Computed values

BaMgPdAl [R3m], (112̄0)-oriented surface, 11.2 Å film; r2SCAN+SOC; density of states N(E) averaged over approximately EF ± 0.2 eV 0.719 states/eV per atom
MgZnSeTe [R3m]; DFT-PBEsol; calculated widest gap in the density of states around EF 1.526 eV; calculated electronic gap between occupied and empty levels 1.526 eV